crystal & case & theory & remark & result \\
\hline
the gas-phase reaction ZnBr2 → ZnBr + Br & - & a collision-limit estimate on PBE0-D3(BJ) with Lindemann falloff & not checked against measurements & log k upper limit (base 10, k in s⁻¹) at 300 °C and 100 Pa N2 -22.0 \\
adsorbed PF3 on Ir(111) with preadsorbed CO at 5.6 per nm² & lateral cell area: 1.61 nm² & rev-vdW-DF2 & this method missed its lab check on clean surfaces; the clean surface's cell may differ in width & adsorption energy penalty vs. the clean surface (positive = weaker binding) 0.13 eV \\